DFT results

According to HSE06, BaTiB2O6 (Pmn21) has a calculated band gap of 5.33 eV. At the HSE06 level, NaBeP (C2/m) shows a mean atomic volume of 18.6 A^3/atom. According to r2SCAN+rVV10, hafnium disulphide (Pa$\bar{3}$) has a net magnetic moment μ of 0.00 μB per atom. At the PBE level, Sr3Tl2Ge (Cmcm) (wavelength: 633, thickness: 10) shows a chroma of 2, a solar absorptivity of a planar surface of 46 %, a daylight transmittance at a film thickness of 10 nm of 28 %, a hyperbolic bandwidth of 0.25 eV and a reflectance difference between polarizations at 633 nm of 28 points. According to r2SCAN, averaged at 300 K, CaGe$_3$HCl$_5$ (P3m1) has an average effective mass of holes of 0.48 m₀. According to r2SCAN, Mg$_2$ScS$_3$ (C2/m) has a density ρ of 2.95 g/cm³, an E$_{coh}$ of 4.45 eV/atom and a density of states at the Fermi level of 0.247 per eV per atom. At the r2SCAN level, TiMoN$_2$ (P6$_3$/mmc) shows a mean atomic volume of 9.7 A^3/atom. According to r2SCAN+rVV10, for the best-conducting or the mean polarisation, Rb$_5$Sb$_4$ (C2/m) has a photon energy at which the imaginary part of the interband dielectric function reaches 1 (highest-conductivity polarization or polarization average) of 0.44 eV and a lowest plasmon energy (best-conducting or mean polarization) of 0.89 eV. At the r2SCAN level, Li$_5$Zr$_2$N$_4$ (P$\bar{3}$m1) shows a density ρ of 4.37 g/cm³, an energy relative to the most stable decomposition products of 168 meV atom⁻¹, an E$_{coh}$ of 4.52 eV/atom and a density of states at the Fermi level of 0.22 per eV per atom. According to PBEsol, quaternary Heusler MnCoNiSn (F$\bar{4}$3m) has a smallest principal value of the phonon-limited resistivity tensor at 300 K of 8.50 μΩ cm, an average phonon-limited current spin polarization of 90 %, an abs(mean current spin polarization), e–ph scattering only of 90 % and a maximum spin polarization of the phonon-limited current over all directions of 90 %. According to r2SCAN+D4, BC$_2$N (P222$_1$) has an electron effective mass m* of 0.42 m₀. At the r2SCAN level, LaAlH6 (R-3) shows a net magnetic moment μ of 0.00 μB per atom.